Crystal	Space group	System	Theory	Specific surface energy [J/m²]
Ge7Se	P2/m	(001) surface	DFT (r2SCAN)	0.48